[GGA-PBEsol] AgBi3O6 (P2/m): atomic volume = 15.1 A^3/atom
[HSE12s] Cl6IrK2Li (I4/m): θD^el = 195.2 K
[MACE-MPA-0+D3(BJ) (machine-learned potential)] BrCl3Sb4Se4 (P3m1), uniaxial strain ε = -3.6% along [1-100] (remark: without LO-TO splitting): highest Γ-point phonon frequency = 219 cm^-1
[HSE] LaPd2Ti2 (Fmmm): density of states N(E) averaged over approximately EF ± 0.4 eV = 0.697 states/eV per atom
[GGA-PBEsol] defect chalcopyrite cadmium aluminum selenide, cell parameters taken from MgAl2Se4 (remark: without LO-TO splitting): highest Γ-point phonon frequency = 373 cm^-1
[rVV10] Bi3SbSe2Te4 (R3m), uniaxial strain ε = +0.75% along [1-100]: wavenumber of the lowest-lying optical phonon at the Brillouin zone centre (negative if imaginary) = 18.43 cm^-1
[GGA-PBEsol] IrNbTaTi (F-43m), biaxially strained by -1.5% in the (001) plane, cell otherwise fixed (remark: without LO-TO splitting): highest Γ-point phonon frequency = 274 cm^-1
[SevenNet-l3i5 (machine-learned potential)] CaO6SeSn (P312): C44 = 35.55 GPa, isotropic Poisson ratio (VRH) = 0.302, polycrystalline longitudinal sound velocity = 5.839 km/s, polycrystalline transverse sound velocity = 3.109 km/s, θD^el = 437.1 K
[MACE-MPA-0 (machine-learned potential)] RuNi3Si8 (Pm-3m): compression modulus = 164 GPa
[GGA-PBEsol] As2Mn (Pnnm): heat of formation = -0.26 eV per atom
[HSE06+D3(BJ)] Se6TiZr (Pm): theoretical band gap = 0.34 eV
[GFN1-xTB (tight binding)] SnSi5C6 (P3m1), -0.8% biaxial strain in the (0001) plane: E_strained − E_unstrained = 2.336 meV per atom, direction-averaged in-plane stress σip (positive for tension) = -4.084 GPa
[LDA] Sr2Y (R-3m): density of states N(E) averaged over approximately EF ± 0.2 eV = 2.108 states/eV per atom, average Fermi velocity = 1.502 10⁵ m/s
[SevenNet-l3i5 (machine-learned potential)] Mn2GeTe4 (I-42m) (remark: doubtful: it relaxed to a cell whose proportions differ from the given one's by over 8%): wavenumber of the lowest-lying optical phonon at the Brillouin zone centre (negative if imaginary) = 47.63 cm^-1
[GGA-PBEsol] AuBa2P (Fm-3m), -1.5% isotropic strain within the (111) plane: E_strained − E_unstrained = 3.304 meV per atom, direction-averaged in-plane stress σip (positive for tension) = -1.236 GPa
[PET-OMat-S (machine-learned potential)] Pt3S2Sn2 (R-3m) (remark: doubtful: the cell is unstable against strain in DFT): compression modulus = 73 GPa
[r²SCAN] NaScSe2 (I-42d) (remark: doubtful: it relaxed to a cell whose proportions differ from the given one's by over 8%; without LO-TO splitting): highest Γ-point phonon frequency = 288 cm^-1
[HISS] Ag2SbTi (P4/mmm): atomic volume = 18.4 A^3/atom
[LDA] scandium(III) selenide (Sc2Se3) (C2/m): atomic volume = 22.7 A^3/atom
[WC] NbSi (P2_13): theoretical band gap = 0.00 eV
[r²SCAN] Ge2SiSn (P3m1), uniaxial strain ε = +1.5% along [1-100]: mean transverse normal strain = -0.325 %
[GGA-PBEsol] A15 AlMo3 (Pm-3n) (remark: without LO-TO splitting): highest Γ-point phonon frequency = 353 cm^-1
[HSE12] Cd3Mg3SeTe5 (P3m1): theoretical band gap = 2.32 eV
[BLYP] CsAgMgTe2 (I-4m2): average high-frequency dielectric constant = 5.838, directionally averaged long-wavelength refractive index = 2.416, birefringence Δn (ne − no) = -0.187